LaF3(0001), ligand transfer F* + CF3COOH → CF3COO* + HF, which hands CF3COO to a top La atom (originally bonded to 9 F), cell area 1.33 nm² by r2SCAN+rVV10 (remark: the saddle covers only part of the step; the saddle may be that of another motion) => O-La separation at the saddle point (bond formed in the reaction) 2.58 Å, H-F separation at the saddle point (bond formed in the reaction) 0.98 Å, r(H-O) at the TS, bond broken 1.50 Å, lower limit of the imaginary vibrational frequency at the transition state 34 1/cm